HSE06 predicts that monoclinic NiCu16ZnGe6 (nickel copper zinc germanide) (Pm) has a total magnetic moment per atom of 0.00 μB/atom.